Crystal  Space group  System  Method  Remark  Result
ZnSnAsP  I2$_{1}$2$_{1}$2$_{1}$  substitutional Gd impurity at the Zn site (GdZn)  r2SCAN with HSE06 band edges  4f levels left out  charge-state transition level (+/0) referenced to the VBM 1.13 eV; charge-state transition level (+/0) under the CBM 0.01 eV
Zr$_{2}$Au$_{2}$Ga$_{3}$  Cmcm  -  r2SCAN  -  electric field gradient V$_{zz}$ at Au 15.9 ×10²¹ V/m²; (V$_{xx}$ − V$_{yy}$)/V$_{zz}$ at the Au site 0.20; unsigned quadrupole coupling constant (QCC) of Au 210 MHz; max. NQR freq. (Au) 106 MHz